Simulation summary

P/Zn(0001) (single adatom)
functional: RPBE
remark: not checked against measurements
adsorption energy from the free atom (negative if bound): -3.031 eV

Co adatom on pseudomorphic 2 ML Pt/Ir(111)
functional: r²SCAN+rVV10
remark: this method missed its lab check on metal adatoms; the added element's arrangement is assumed
adsorption energy from the free atom (negative if bound): -3.992 eV

lone Ni adatom on 3% biaxially compressed Al(111)
functional: r²SCAN+rVV10
remark: this method missed its lab check on metal adatoms
adsorption energy from the free atom (negative if bound): -3.681 eV

lone Ru adatom on 1.5% biaxially compressed Pt(111)
functional: PBEsol
remark: the same calculation in r2SCAN+rVV10 missed its lab check on metal adatoms
adsorption energy from the free atom (negative if bound): -5.104 eV

lone W adatom on 1.5% biaxially compressed Cu(110)
functional: RPBE
remark: the same calculation in r2SCAN+rVV10 missed its lab check on metal adatoms; the adatom is metastable, as it's lower once it enters or rearranges the surface; the adatom is partly embedded, or the surface buckles under it
adsorption energy from the free atom (negative if bound): -3.757 eV

a single O adatom on monolayer 1T-HfS2
functional: r²SCAN+rVV10
remark: not checked against measurements; the adatom is metastable, as it's lower once it enters or rearranges the surface
adsorption energy from the free atom (negative if bound): -3.718 eV

isolated W adatom on Ta(110) with 25% Zn in the top layer
functional: PBEsol
remark: the same calculation in r2SCAN+rVV10 missed its lab check on metal adatoms; the added element's arrangement is assumed
adsorption energy from the free atom (negative if bound): -7.060 eV

a single Sn adatom on TiN(111), with a full layer of O in the places of the next N
functional: RPBE
remark: the same calculation in r2SCAN+rVV10 missed its lab check on metal adatoms; an idealized termination
adsorption energy from the free atom (negative if bound): -2.364 eV